Computed values

Q: What does PBE give for trigonal ZrSi7C4Ge4 in P3m1, no. 156?
A: The D(E) averaged from about 0.4 eV below to about 0.4 eV above EF is 0.297 states/eV per atom.

Task: estimate the LDA result for orthorhombic VW3S8 in Pmm2, no. 25.
Answer: D(E) averaged from about 0.4 eV below to about 0.4 eV above EF 0.236 states/eV per atom

Task: estimate the PBE result for orthorhombic WTi3Si8 in Amm2, no. 38 (fixed Ti3WAl8 cell).
Answer: D(E) averaged from about 0.4 eV below to about 0.4 eV above EF 0.697 states/eV per atom

Q: What does LDA give for trigonal VSe2 (vanadium diselenide) in P-3m1, no. 164 (+2.25% (0001) biaxial strain, out-of-plane dimension fixed)?
A: The D(E) averaged from about 0.4 eV below to about 0.4 eV above EF is 0.682 states/eV per atom and the highest spin magnetic moment among all atomic sites is 0.645 μ_B.